r2SCAN gives Sr2IrCuIn4 in Amm2 a ħω_p (intraband, unscreened) of 3.77 eV, a minimum principal-axis bare plasma energy ħω_p,min of 3.16 eV, a lowest plasmon frequency of 11.48 eV, a localized surface plasmon resonance quality factor −ε1/ε2 at 633 nm of 0.19, a solar absorptivity of the opaque material of 41 % and a visible transmittance T_vis at a film thickness of 10 nm of 32 %.